{"formula": "BaCaSe2 (barium calcium selenide)", "sg": "P4/mmm", "xc": "hybrid DFT (HSE06)", "remark": "doubtful: it includes the strain energy of another functional's geometry", "energy of mixing from BaSe and CaSe in the Fm-3m structure [meV/atom]": 109.6}